[In(C$_6$H$_{12}$NO$_4$)(H$_2$O)$_3$]²⁺(aq), capped octahedral, singlet, ligand bound by 2 alcohol OH, 1 amine N and 1 carboxyl O, protonated at coordinated alcohol O ×2; ligand, in any protonation state: bicinate | ωB97M-V/SMD//B3LYP-D4 with no outer waters | IAO partial charge of In: 1.55 e | intrinsic atomic orbital charge on the bicinate ligand: -0.08 e | mean q$_{IAO}$ per H₂O ligand: 0.18 e | highest IAO charge on any H atom: 0.440 e
[In(NH$_2$OH)(OH)(H$_2$O)$_4$]²⁺(aq), octahedral, singlet, ligand bound by 1 O on N, protonated at amine N; ligand, in any protonation state: hydroxylamine | ωB97M-V/SMD//B3LYP-D4 with no outer waters | IAO partial charge of In: 1.66 e | NH$_2$OH ligand group charge from intrinsic atomic orbital analysis: 0.21 e | mean q$_{IAO}$ per H₂O ligand: 0.18 e | OH ligand charge (IAO): -0.58 e | highest IAO charge on any H atom: 0.445 e
aqueous [In(NH3)5(H2O)]³⁺, octahedral, singlet | ωB97M-V/SMD//B3LYP-D4 with no outer waters | IAO partial charge of In: 1.62 e | mean charge on an ammine (NH3) ligand from intrinsic atomic orbital analysis: 0.24 e | aqua ligand charge (IAO): 0.16 e | highest IAO charge on any H atom: 0.436 e